DFT results

[DFT-PBEsol] Y5Ru2 [C2/c], (001) face, 10.7 Å film: surface energy per unit area = 1.40 J m-2
[DFT-PBEsol] Ga3P2Sb [Imm2], (010) face, 12.2 Å film (remark: doubtful: it includes the strain energy of another functional's geometry): surface energy per unit area = 0.84 J m-2
[DFT-PBEsol] SrZrO3 [Pnma], (001) face, 8.6 Å film: E_vac − E_VBM = 5.83 eV
[DFT-PBE] AlBSb2 [P-4m2]: V/N = 24.0 Å³/atom